DFT results

At the rev-vdW-DF2 level, a sheet of SnGeSeS shows an energy of mixing from SnGeSe2 and SnGeS2 as such sheets of 21.12 meV/atom.